Formula	Symmetry	Case	Method	Remark	Result
β-Ga2O3(010) slab in vacuum (10 cation layers, bulk space group C2/m)	-	planes indexed using lattice constants 12.2, 3.0, 5.8 Å, after adsorption of 7 HF on each face of the 69 Å² cell	r2SCAN+rVV10	not checked against measurements	average bond length in cation layer 1 from the surface (averaged over both surfaces) 1.934 Å; average bond length in cation layer 2 from the surface (averaged over both surfaces) 1.919 Å; average bond length in cation layer 3 from the surface (averaged over both surfaces) 1.930 Å; average bond length in cation layer 4 from the surface (averaged over both surfaces) 1.928 Å; average bond length in cation layer 5 from the surface (averaged over both surfaces) 1.930 Å
diffusion of the interstitial H along the Σ5 (310)[001] symmetric tilt grain boundary in diamond-cubic Si	-	charge +1	DD-PBE0	not checked against measurements; no finite-size charge correction	migration energy along [001] 0.77 eV; migration energy along [1-30] 0.73 eV; excess migration barrier over bulk for the easiest direction 0.27 eV
NiCp adsorbed on Al/Ni-terminated NiAl(110) precovered with 12.2 Al per nm²	-	slab cell with a surface area of 1.64 nm²	r2SCAN+rVV10//rev-vdW-DF2	the same calculation in rev-vdW-DF2 missed its lab check on clean surfaces; the clean surface's cell may differ in width; it binds differently on the clean surface	E_ads − E_ads(clean surface), positive if weaker -1.18 eV
isolated slab with 6 metal-atom layers built from bulk P21/c ZrO2 in the (010) orientation	-	each face with 1 extra O in peroxide form per 27 Å² surface cell	HSE06 on r2SCAN+rVV10 geometries	not checked against measurements; the k-mesh can miss a band edge	EA (bulk band edge, mean of both faces) 3.63 eV
YNi2Ge2	No. 139	at the r2SCAN equilibrium geometry	LAK	-	ballistic conductance per unit area across the (001) plane 0.713 ×10¹⁵ S/m²; ballistic conductance per unit area across the (100) plane 0.624 ×10¹⁵ S/m²; ballistic conductance per unit area across the (110) plane 0.605 ×10¹⁵ S/m²; ballistic conductance per unit area across the (101) plane 0.667 ×10¹⁵ S/m²; ballistic conductance per unit area across the (111) plane 0.631 ×10¹⁵ S/m²
zinc-blende InAs	-	Ge substitutional on In, BTE-RTA, T = 300 K, q = +1, n_def = 1e20 cm⁻³, carrier-phonon scattering not included	HSE06 (partly with r2SCAN force constants) + T-matrix and Boltzmann transport	the same calculation in r2SCAN missed its lab check on dopants that give free carriers; the defect's scattering is probably a little low	phonon frequency at 50% cumulative lattice thermal conductivity 1.0 THz; phonon mean free path Λ corresponding to a normalized cumulative thermal conductivity of 50% 460 nm
SiGe (F-43m) at a substitutional Sn doping level of 7.3×10²⁰ cm⁻³ (Si-site dopant fraction x = 3.12%)	-	ordered alloy phase, periodic dopants in the neutral charge state, undoped r2SCAN lattice vectors, spin-orbit effects omitted	LAK on r2SCAN geometries	not checked against measurements	electron–dopant scattering potential (rms matrix element × cell volume) for states 0.57 Å⁻¹ apart and 0.04 eV from the band edge 21 eV Å³
Rh adatom at a close-packed Cu(100) step	-	-	transition-state theory on RPBE with r2SCAN+rVV10's prefactor	the same calculation in r2SCAN+rVV10 missed its lab check on barriers; the adatom is metastable, as it's lower once it enters or rearranges the surface	single-path hop rate of a step-attached adatom along the step foot at 25 °C 190000 s⁻¹; single-path hop rate of a step-attached adatom along the step foot at 100 °C 5.4e+06 s⁻¹; single-path hop rate of a step-attached adatom along the step foot at 250 °C 2.5e+08 s⁻¹; single-path hop rate of a step-attached adatom along the step foot at 400 °C 2.1e+09 s⁻¹
β-Si3N4(0001) with a mixed termination of 6.0 OH nm⁻² and 6.0 NH nm⁻²	-	etch step (*N)SiF3 + H2O(g) → *NH + SiF3(OH)(g) (H2O breaking the last Si-N back bond; once the site has reacted with 2 HF), A_cell = 1.50 nm²	HSE06-D3(BJ)//r2SCAN+rVV10	not checked against measurements; the surface is metastable, as it has a lower form	reactant adsorption energy (negative if bound) -0.56 eV; relative energy of the separated products (separated reactants = 0) -0.33 eV; ΔE_rxn from isolated reactants to adsorbed products (before desorption) -1.10 eV; energy required to desorb the volatile reaction product 0.77 eV
gas-phase reaction GaBr3(NH3) → GaBr3 + NH3	-	-	PBE0-D3(BJ)	this method missed its lab check	DH_298 (bond dissociation enthalpy) 119.3 kJ mol⁻¹; ΔrS(298 K, 1 bar) 134 J/(mol K)
H_i in a-InGaZnO4	-	model 6 (168 atoms/cell)	DFT-r2SCAN	a learned potential made the glass; not checked against measurements	mean O-site energy relative to the most stable form identified, over all O sites, +1 charge state 0.91 eV; standard deviation of the energy over all O sites, charge +1 0.44 eV
a-Al2O3 surface covered with fluorine at 7.2 atoms/nm²	-	tricarbonyl(trimethylenemethane)ruthenium adsorbed, in-plane cell area 1.11 nm²	transition-state theory on ωB97M-V//r2SCAN+rVV10	not checked against measurements; one patch of a glass that a learned potential made; the slab has a lower form	kB T² d ln k_des/dT for molecular desorption at 250 °C 0.94 eV; 150 °C rate constant for desorption as the intact molecule, as log10(k/s⁻¹) 6.6; 250 °C rate constant for desorption as the intact molecule, as log10(k/s⁻¹) 8.7; 350 °C rate constant for desorption as the intact molecule, as log10(k/s⁻¹) 10.2; 450 °C rate constant for desorption as the intact molecule, as log10(k/s⁻¹) 11.2
silicon dangling bond back-bonded to one oxygen and two germanium atoms near the interface of HfO2/SiO2 on Si0.75Ge0.25(001) biaxially strained to match silicon	-	d = 0.4 Å from interface 4 into Si0.75Ge0.25, lower Si0.75Ge0.25(001)/SiO2 interface	DFT-r2SCAN	one site in one model; the same calculation in HSE06 failed its lab check on Si and SiC	Hubbard U of the defect level, U_eff, with q = 0 as the middle charge state 0.76 eV
the gas-phase ion-pair formation e⁻ + GaCl2(NMe2) → GaCl2⁻ + NMe2⁺ + e⁻	-	-	r2SCAN-D4//ωB97X-D3(BJ)	not checked against measurements; a ground state's spin is unsure; the ion is taken intact, though it has a lower isomer	thermodynamic threshold energy at 0 K 8.57 eV
LuAg2	No. 139	at the r2SCAN equilibrium geometry	LAK	-	resistivity–mean free path product for transport along a, constant-λ approximation 16.2 ×10⁻¹⁶ Ω m²; c-axis ρ₀λ figure of merit in the constant-mean-free-path approximation 15.9 ×10⁻¹⁶ Ω m²; ρλ product (constant mean free path, from the direction-averaged conductivity) 16.1 ×10⁻¹⁶ Ω m²
pristine m-HfO2(001)	-	ordered monolayer of the amine C4H11N (R-NH2 → RNH2*, R = butyl), surface density 2.53 molecules per nm², 2 in each cell	rev-vdW-DF2	includes a rearrangement of the surface	tail gauche bond count 0 per cell; avg. no. of bonds to substrate 1 per molecule; average distance from the adsorbate's N to the surface Hf atoms it is bonded to 2.32 Å